First-principles data

Within GGA-PBEsol, the band of the C-H stretch of CH2 bonded to C and N (the lower in wavenumber of 2 such; 3 modes per cell) at the reacting site after the step O-H* + Hf(NEt2)4 → O-Hf(NEt2)3* + HNEt2 on hydroxylated (101) face of α-cristobalite SiO<sub>2</sub> with 4.9 OH nm⁻² present as single silanols (cell covering 1.6 square nanometres) (remark: not checked against measurements; the product may have lower forms) is found to have an absolute IR intensity A per cell (E-field perpendicular to the surface) of 70 km/mol.